DFT results

gas-phase reaction Li(triaz) → Li + triaz, triaz: 1,3-diisopropyltriazenido by a collision-limit estimate on PBE0-D3(BJ) (remark: not checked against measurements) → upper-bound log10 k(p→∞) at 200 °C, with k in s⁻¹ -20.6, upper-bound log10 k(p→∞) at 300 °C, with k in s⁻¹ -14.0, upper-bound log10 k(p→∞) at 400 °C, with k in s⁻¹ -9.4
the gas-phase reaction MnBr(CO)5 → Mn(CO)5 + Br by a collision-limit estimate on PBE0-D3(BJ) (remark: not checked against measurements) → upper-bound log10 k(p→∞) at 200 °C, with k in s⁻¹ -11.1, upper-bound log10 k(p→∞) at 300 °C, with k in s⁻¹ -6.2, upper-bound log10 k(p→∞) at 400 °C, with k in s⁻¹ -2.8
gas-phase reaction SiCp(OMe)3 → SiCp(OMe)2 + OMe by a collision-limit estimate on PBE0-D3(BJ) (remark: not checked against measurements) → upper-bound log10 k(p→∞) at 200 °C, with k in s⁻¹ -33.1, upper-bound log10 k(p→∞) at 300 °C, with k in s⁻¹ -23.9, upper-bound log10 k(p→∞) at 400 °C, with k in s⁻¹ -17.4
gas-phase reaction Zn(OtBu)2 → Zn(OtBu) + OtBu by a collision-limit estimate on PBE0-D3(BJ) (remark: not checked against measurements) → upper-bound log10 k(p→∞) at 200 °C, with k in s⁻¹ -17.9, upper-bound log10 k(p→∞) at 300 °C, with k in s⁻¹ -11.3, upper-bound log10 k(p→∞) at 400 °C, with k in s⁻¹ -6.6
gas-phase reaction VOF3 → VOF2 + F by a collision-limit estimate on ωB97M(2)//PBE0-D3(BJ) (remark: not checked against measurements) → upper-bound log10 k(p→∞) at 200 °C, with k in s⁻¹ -36.8, upper-bound log10 k(p→∞) at 300 °C, with k in s⁻¹ -27.3, upper-bound log10 k(p→∞) at 400 °C, with k in s⁻¹ -20.6
gas-phase reaction TiCp(OEt)3 → TiCp(OEt)2 + OEt by a collision-limit estimate on ωB97M(2)//PBE0-D3(BJ) (remark: not checked against measurements) → upper-bound log10 k(p→∞) at 200 °C, with k in s⁻¹ -18.8, upper-bound log10 k(p→∞) at 300 °C, with k in s⁻¹ -11.9, upper-bound log10 k(p→∞) at 400 °C, with k in s⁻¹ -7.0
gas-phase reaction [Al(vinyl)Cl2]2 → 2 Al(vinyl)Cl2 by a collision-limit estimate on r2SCAN-D4//PBE0-D3(BJ) (remark: not checked against measurements) → upper-bound log10 k(p→∞) at 200 °C, with k in s⁻¹ 6.1, upper-bound log10 k(p→∞) at 300 °C, with k in s⁻¹ 8.4, upper-bound log10 k(p→∞) at 400 °C, with k in s⁻¹ 10.1
gas-phase reaction In(OH)2 → In(OH) + OH by a collision-limit estimate on r2SCAN-D4//PBE0-D3(BJ) (remark: not checked against measurements) → upper-bound log10 k(p→∞) at 200 °C, with k in s⁻¹ -3.7, upper-bound log10 k(p→∞) at 300 °C, with k in s⁻¹ -0.1, upper-bound log10 k(p→∞) at 400 °C, with k in s⁻¹ 2.3
gas-phase reaction SiH2Cl2 → SiHCl2 + H by a collision-limit estimate on ωB97M-V//PBE0-D3(BJ) (remark: not checked against measurements) → upper-bound log10 k(p→∞) at 200 °C, with k in s⁻¹ -25.4, upper-bound log10 k(p→∞) at 300 °C, with k in s⁻¹ -18.0, upper-bound log10 k(p→∞) at 400 °C, with k in s⁻¹ -12.7
the gas-phase reaction ZnCl(OtBu) → Zn(OtBu) + Cl by a collision-limit estimate on r2SCAN-D4//PBE0-D3(BJ) (remark: not checked against measurements) → upper-bound log10 k(p→∞) at 200 °C, with k in s⁻¹ -31.0, upper-bound log10 k(p→∞) at 300 °C, with k in s⁻¹ -22.7, upper-bound log10 k(p→∞) at 400 °C, with k in s⁻¹ -16.8
the gas-phase reaction Zr(NMe2)3 → Zr(NMe2)2 + NMe2 by a collision-limit estimate on ωB97M-V//PBE0-D3(BJ) (remark: not checked against measurements; spin-contaminated; a ground state's spin is unsure) → upper-bound log10 k(p→∞) at 200 °C, with k in s⁻¹ -22.2, upper-bound log10 k(p→∞) at 300 °C, with k in s⁻¹ -15.0, upper-bound log10 k(p→∞) at 400 °C, with k in s⁻¹ -9.9
gas-phase reaction SbCl3(OH2) → SbCl3 + H2O by a collision-limit estimate on CCSD(T)//PBE0-D3(BJ) (remark: not checked against measurements; a ligand is only loosely held; at the collision or kT/h limit) → upper-bound log10 k(p→∞) at 200 °C, with k in s⁻¹ 13.0